First-principles data

crystal; symmetry; method; remark; E − E_hcp [meV atom⁻¹]
Ti (titanium); Im3̄m; DFT-r2SCAN; doubtful: it includes the strain energy of another functional's geometry; 140.3